DFT results

- ordered In0.75Ga0.25P0.25As0.75 in #25, -0.75% uniaxial strain along [100]: DFT (PBEsol) E(ε) − E(0) 0.357 meV/atom, longitudinal stress in uniaxial tension (+) or compression (−) -0.598 GPa
- Pd5Hg in #156, +0.5% biaxial strain in the (11-20) plane: SevenNet-0 (machine-learned potential) E(ε) − E(0) 0.349 meV/atom, mean in-plane stress σ_∥ (positive = tensile) 0.684 GPa
- chalcopyrite NaPN2 in I-42d, -1.6% biaxial strain in the (001) plane: DFT (PBEsol) E(ε) − E(0) 3.782 meV/atom, mean in-plane stress σ_∥ (positive = tensile) -3.420 GPa
- rhombohedral Bi2Se3 in R-3m, -1% biaxial strain in the (0001) plane: PBE+D3(BJ) E(ε) − E(0) 1.514 meV/atom, mean in-plane stress σ_∥ (positive = tensile) -0.857 GPa
- ordered Mg0.5Cd0.5S0.25Se0.25Te0.5 in #25, +1% biaxial strain in the (001) plane: PET-OMat-S (machine-learned potential) E(ε) − E(0) 0.799 meV/atom, mean in-plane stress σ_∥ (positive = tensile) 0.415 GPa
- ordered Hf0.5Zr0.5Se2 in #119, +3% uniaxial strain along [001]: DFT (PBEsol) E(ε) − E(0) 2.497 meV/atom, longitudinal stress in uniaxial tension (+) or compression (−) 1.053 GPa
- ordered Ga0.75Al0.25N in #8, +3% biaxial strain in the (100) plane: PET-MAD-S 1.6 (machine-learned potential) E(ε) − E(0) 26.22 meV/atom, mean in-plane stress σ_∥ (positive = tensile) 11.94 GPa
- Sc2TeSe in P3m1, -1.6% biaxial strain in the (0001) plane: PBE+D3(BJ) E(ε) − E(0) 3.804 meV/atom, mean in-plane stress σ_∥ (positive = tensile) -1.592 GPa
- ordered Ge0.625Si0.375 in #8, +2% biaxial strain in the (001) plane: DFT (PBEsol) E(ε) − E(0) 8.359 meV/atom, mean in-plane stress σ_∥ (positive = tensile) 2.989 GPa
- YSc4N5 in #71, +1.6% biaxial strain in the (001) plane, other dimensions held: r2SCAN meta-GGA E(ε) − E(0) 8.952 meV/atom, mean in-plane stress σ_∥ (positive = tensile) 7.519 GPa
- Mg2Mn3AlSe8 in #166, +2% biaxial strain in the (11-20) plane, other dimensions held: MACE-MPA-0 (machine-learned potential) E(ε) − E(0) 7.369 meV/atom, mean in-plane stress σ_∥ (positive = tensile) 2.456 GPa
- MoCo2Al in #225, +3% uniaxial strain along [001]: EAM (force field) E(ε) − E(0) 0.913 meV/atom, longitudinal stress in uniaxial tension (+) or compression (−) 0.636 GPa
- B7N4P3 in #160, +0.75% biaxial strain in the (0001) plane: GFN1-xTB (tight binding) E(ε) − E(0) 1.570 meV/atom, mean in-plane stress σ_∥ (positive = tensile) 3.905 GPa
- Ag2Cd in #139, -1.5% biaxial strain in the (001) plane: vdW-DF-cx (remark: doubtful) E(ε) − E(0) 2.825 meV/atom
- ordered Hf0.75Zr0.25O2 in #111, +2% biaxial strain in the (001) plane: DFT (PBE) E(ε) − E(0) 15.16 meV/atom, mean in-plane stress σ_∥ (positive = tensile) 10.46 GPa
- Cd2ZnTe3 in #119, -3% uniaxial strain along [001]: bond-order (force field) E(ε) − E(0) 2.955 meV/atom, longitudinal stress in uniaxial tension (+) or compression (−) -0.963 GPa